Compound; Case; Theory; Remark; Result
polar Pca2₁ HfO₂ containing La on 6.25% of cation sites together with compensating O-site vacancies on 1.56% of O sites; (111) film, -2% biaxial strain, one Hf₃₀La₂O₆₃ SQS, lowest-barrier unconstrained switching path found, 32 f.u.; HSE06 on r²SCAN+rVV10 geometries; not checked against measurements; energy barrier to polarisation reversal, ΔEb 57.7 meV per formula unit
α-cristobalite SiO2(101) with 4.9 single silanols per nm²; "N atom (in C10H24N3O3W; bonded to 2 C and W) of the adsorbed product of the step O-W(NtBu)2(NMe2)* + O3 → O-W(NtBu)2(NMeCH2-OOOH)* (earlier: W(NtBu)2(NMe2)2 binds at O-H and loses NMe2 as HNMe2), coverage 0.61 per nm²"; r²SCAN+rVV10; the product may have lower forms; "N-C bond length (min) 1.43 Å; maximum bond distance r_max(N–C) 1.47 Å; d_N-W 1.96 Å; vertical offset Δz from the highest non-H atom of the pre-adsorption surface 2.0 Å"